Simulation summary

Cu_3/(2×1)-O/W(110) (θ_O = 0.5 ML, O at 3-fold hollow sites), best structure from the search, no reaction with the substrate; r2SCAN+rVV10 (remark: this method missed its lab check); energy released per atom when isolated adatoms aggregate into the cluster (positive if exothermic): 0.26 eV; single-atom removal energy, referenced to an isolated adatom on the surface: 0.41 eV; E_f/atom, referenced to the bulk metal: 0.69 eV; Eb = (E_slab + n E_atom − E_cluster/slab)/n: 3.44 eV